Calculated properties

Compound & Space group & Functional & Remark & DOS near E$_F$ (about ±0.4 eV) [states/eV per atom] \\
\hline
ordered Sn$_{0.1875}$Ge$_{0.0625}$Si$_{0.75}$ & Cm, monoclinic & TASK & doubtful: the average over energy may be far from the value at the Fermi level itself, and can even change the other way & 0.068 \\